| formula | case | functional | remark | (-1/-2) charge transition level above the a-La$_{2}$O$_{3}$ VBM [eV] | energy from the -1/-2 transition level up to the amorphous La$_{2}$O$_{3}$ CBM [eV] | (-1/-2) charge transition level above the a-SiO$_{2}$ VBM [eV] | energy from the -1/-2 transition level up to the amorphous SiO$_{2}$ CBM [eV] |
|---|---|---|---|---|---|---|---|
| interstitial O near the interface of amorphous La2O3 on amorphous SiO2 | 3.3 Å into the amorphous La2O3 from interface 1, bonded to 3 La + 1 O at charge 0, bonded to 4 La at charge -2 | hybrid DFT (HSE06) | one site in one model; a metastable level; the defect moves or rebonds away from this site; not converged with the cell's size; this method missed its lab check | 1.20 | 3.53 | 3.31 | 4.16 |